{"formula": "silver thiophosphate", "sg": "#31", "case": "substitutional Si on the S site (site 2 of 3), 1 in 16", "xc": "r2SCAN+rVV10", "energy of substitution [eV]": 2.39}
{"formula": "Sr5As3", "sg": "#193", "case": "substitutional Si on the As site, 1 in 12", "xc": "r2SCAN+D3(BJ)-ATM", "energy of substitution [eV]": 2.25}
{"formula": "wurtzite-derived Mg2PN3", "case": "substitutional Se on the P site, 1 in 6", "xc": "PET-OMat-S (machine-learned potential)", "energy of substitution [eV]": 6.09}
{"formula": "Al4Ti3C6", "sg": "#166", "case": "substitutional Hf on the Ti site (site 2 of 2), 1 in 12", "xc": "DFT-r2SCAN", "energy of substitution [eV]": -0.33}
{"formula": "ordered GaP0.5Sb0.5", "sg": "#156", "case": "substitutional Sn on the Sb site (site 2 of 2), 1 in 8", "xc": "TM", "remark": "doubtful: it includes the strain energy of another functional's geometry", "energy of substitution [eV]": 0.44}
{"formula": "Sc3Pd2Al3Si", "sg": "#157", "case": "substitutional Au on the Pd site, 1 in 12", "xc": "r2SCAN+SOC", "remark": "doubtful: it includes the strain energy of another functional's geometry", "energy of substitution [eV]": 0.20}
{"formula": "TiSn2S2Se4", "sg": "P-3m1", "case": "Zr substituting for Ti, 1 in 4", "xc": "rVV10", "energy of substitution [eV]": -0.86}
{"formula": "K2CdO2", "sg": "#60", "case": "substitutional Sr on the K site, 1 in 16", "xc": "r2SCAN+SOC", "energy of substitution [eV]": -1.23}
{"formula": "In2Ga5Sb7", "sg": "#8", "case": "substitutional Si on the Sb site (site 3 of 7), 1 in 21", "xc": "DFT-PBEsol", "remark": "doubtful", "energy of substitution [eV]": 0.67}
{"formula": "Pd5Se4", "sg": "P21/c", "case": "P substituting for Se (site 1 of 2), 1 in 16", "xc": "DFT-PBEsol", "energy of substitution [eV]": 0.13}
{"formula": "Ti2Ru3Sb2", "sg": "#160", "case": "substitutional Bi on the Sb site (11-fold site), 1 in 14", "xc": "PET-OMAD-S+D3(BJ) (machine-learned potential)", "energy of substitution [eV]": 1.03}
{"formula": "BeHgZn2Te4", "sg": "I-4", "case": "In substituting for Zn (site 2 of 2), 1 in 10", "xc": "DFT-HSE06", "remark": "doubtful", "energy of substitution [eV]": 1.38}
{"formula": "Mg2AuZn3", "sg": "#166", "case": "substitutional Cu on the Mg site, 1 in 8", "xc": "DFT (LDA)", "remark": "doubtful: it includes the strain energy of another functional's geometry", "energy of substitution [eV]": 0.87}
{"formula": "famatinite (Cu3SbS4)", "case": "substitutional Ta on the Sb site, 1 in 4", "xc": "DFT-r2SCAN", "energy of substitution [eV]": -2.77}
{"formula": "Ta4FeCu", "sg": "#124", "case": "substitutional Cr on the Fe site, 1 in 4", "xc": "DFT-r2SCAN", "energy of substitution [eV]": 0.27}
{"formula": "Sr2PdIn2Sn4", "sg": "#139", "case": "substitutional La on the Sr site, 1 in 8", "xc": "BEEF-vdW", "remark": "doubtful: it includes the strain energy of another functional's geometry", "energy of substitution [eV]": -0.40}
{"formula": "CoPtF6", "sg": "#148", "case": "substitutional Cr on the Co site, 1 in 4", "xc": "DFT-PBEsol", "energy of substitution [eV]": -2.31}
{"formula": "Ta3Ir5", "sg": "#65", "case": "substitutional Ni on the Ir site (site 1 of 3), 1 in 20", "xc": "DFT-PBEsol", "energy of substitution [eV]": 0.65}
{"formula": "SrBi2Al2O7", "sg": "#155", "case": "substitutional Sn on the Bi site, 1 in 8", "xc": "DFT-PBEsol", "energy of substitution [eV]": 0.36}
{"formula": "chalcopyrite zinc germanium arsenide", "sg": "#122", "case": "substitutional Ag on the Ge site, 1 in 8", "xc": "r2SCAN+rVV10", "energy of substitution [eV]": 2.07}
{"formula": "HfMnIr2Co2Al2", "sg": "#115", "case": "substitutional Hg on the Al site (8-fold site), 1 in 8", "xc": "AM05", "remark": "doubtful: it includes the strain energy of another functional's geometry", "energy of substitution [eV]": 3.04}
{"formula": "TlBiSSe", "sg": "#160", "case": "substitutional Cd on the Tl site, 1 in 7", "xc": "DFT-PBEsol", "energy of substitution [eV]": 0.77}
{"formula": "CuAlSeTe", "sg": "I212121", "case": "S substituting for Se, 1 in 8", "xc": "r2SCAN+rVV10+SOC", "energy of substitution [eV]": -0.40}
{"formula": "wurtzite-stannite copper zinc germanium sulfide", "sg": "#31", "case": "substitutional Se on the S site (site 2 of 3), 1 in 16", "xc": "r2SCAN+D3(BJ)", "energy of substitution [eV]": 0.51}
{"formula": "Ir2NiCu2Al3", "sg": "Cmm2", "case": "Pt substituting for Ni, 1 in 4", "xc": "GAM", "remark": "doubtful: it includes the strain energy of another functional's geometry", "energy of substitution [eV]": -0.13}
{"formula": "A15 Mo3Ge", "case": "substitutional Pt on the Mo site, 1 in 24", "xc": "r2SCAN+SOC", "energy of substitution [eV]": 1.30}
{"formula": "Nb3B4", "sg": "#12", "case": "substitutional Al on the B site (3-fold site), 1 in 20", "xc": "BEEF-vdW", "remark": "doubtful: it includes the strain energy of another functional's geometry", "energy of substitution [eV]": 3.33}
{"formula": "NdCoSi3", "sg": "#107", "case": "substitutional Ce on the Nd site, 1 in 5", "xc": "DFT-PBEsol", "energy of substitution [eV]": 0.00}
{"formula": "InAl7P4As4", "sg": "Pm", "case": "Si substituting for P (site 2 of 4), 1 in 16", "xc": "DFT-PBEsol", "energy of substitution [eV]": 2.41}
{"formula": "MgScCu2", "sg": "Fm-3m", "case": "Sn substituting for Mg, 1 in 8", "xc": "SOGGA", "energy of substitution [eV]": -1.18}
{"formula": "2H-tungsten diselenide", "sg": "#194", "case": "substitutional Si on the W site, 1 in 8", "xc": "HSE06+D3(BJ)", "energy of substitution [eV]": 4.22}
{"formula": "Ca2Rh3Ni", "sg": "#166", "case": "substitutional Pt on the Ni site, 1 in 4", "xc": "DFT-HSE06", "remark": "doubtful: it includes the strain energy of another functional's geometry", "energy of substitution [eV]": -1.43}